Formula, Space group, System, Theory, Remark, Result
niobium arsenide Nb5As4, I4/m, "Ti_Nb (12-fold site), substitution level 1/15", DFT-r2SCAN, -, a 9.871 Å; unit cell dimension c 3.475 Å; mean distance between the dopant and its 12 nearest neighbours 2.861 Å; change in average atomic volume -0.209 %
intermetallic Y4RuNi3, P4/mmm, -, DFT-HSE06, -, "near-Fermi-level density of states (DOS, window half-width ≈ 0.2 eV) 0.435 states/eV per atom"
CaRuCuSi2, I-4m2, -, DFT-r2SCAN, -, average volume per atom 16.3 Å^3/atom
intermetallic Nb12Pd3In, Pmmm, "V_Pd (q = 0) (site 2 of 2), supercell size: 32 atoms, reference: pure elements", mBEEF, doubtful: it includes the strain energy of another functional's geometry, defect formation energy 4.14 eV